{"compound": "anatase TiO2", "space_group": "I41/amd", "system": "Cr on Ti's site", "method": "HSE", "remark": "this charge state isn't settled", "shortest Cr–O separation, defect charge -1 [angstrom]": 1.97, "displacement of Cr from the lattice site in charge state -1 [angstrom]": 0.01}
{"compound": "ZrO2", "space_group": "Pca21", "system": "Cr_{Zr}", "method": "r²SCAN", "shortest Cr–O separation, defect charge +2 [angstrom]": 1.64, "displacement of Cr from the lattice site in charge state +2 [angstrom]": 0.25, "shortest Cr–O separation, defect charge +1 [angstrom]": 1.64, "displacement of Cr from the lattice site in charge state +1 [angstrom]": 0.31, "shortest Cr–O separation, defect charge -2 [angstrom]": 2.02, "displacement of Cr from the lattice site in charge state -2 [angstrom]": 0.21}
{"compound": "ceria (CeO2)", "system": "Cr_{i}", "method": "r²SCAN", "shortest Cr–O separation, defect charge +6 [angstrom]": 1.66, "shortest Cr–O separation, defect charge +5 [angstrom]": 1.73, "shortest Cr–O separation, defect charge +4 [angstrom]": 1.83, "shortest Cr–O separation, defect charge +3 [angstrom]": 1.98, "shortest Cr–O separation, defect charge +2 [angstrom]": 2.17}
{"compound": "c-In2O3", "system": "Cr_{In}, 24d site, 6-fold O coordination, mean distance 2.19 Å", "method": "HSE", "remark": "this charge state isn't settled", "shortest Cr–O separation, defect charge +3 [angstrom]": 1.67, "displacement of Cr from the lattice site in charge state +3 [angstrom]": 0.27, "shortest Cr–O separation, defect charge +2 [angstrom]": 1.73, "displacement of Cr from the lattice site in charge state +2 [angstrom]": 0.10, "shortest Cr–O separation, defect charge +1 [angstrom]": 1.90, "displacement of Cr from the lattice site in charge state +1 [angstrom]": 0.03}